According to r2SCAN+rVV10, Cmcm HfTe5(010) on Pm-3m HfRu(111) has a work of separation W_sep of 2.42 J/m², a shortest nearest-neighbour distance across the interface of 2.67 Å and a contact potential difference of 0.265 eV. At the r2SCAN+rVV10 level, I41/a SrWO4(001) on I-4 Cu2ZnSnS4(001), fit 2 shows a work of separation W_sep of 0.738 J/m², a shortest nearest-neighbour distance across the interface of 2.07 Å and a potential step due to the interface dipole of -0.751 eV.